First-principles data

WC run on ZrTi3S8 (R-3m) (remark: doubtful: the cell and its end members may not have kept one structure) finished: enthalpy of mixing ΔH_mix from the Fd-3m end members TiS2 and ZrS2 = 7.788 meV/atom